Simulation summary

[r²SCAN on HSE06 geometries] diamond cubic Si, B_Si–Co_i center, charge 0, spin 1, about C3v symmetry, nucleus: Si with 4 Si at 2.35 to 2.36 Å, 4.54 Å from the atom with the most spin, mean of 3 alike: integrated spin magnetization in the atom's Voronoi volume = 0.008 electrons